Computed values

According to evGW0@r2SCAN, C$_{6}$Br$_{4}$O$_{6}$Ru$_{2}$ (space group C2/m, No. 12) (at 4 GPa) has a computed band gap of 4.77 eV.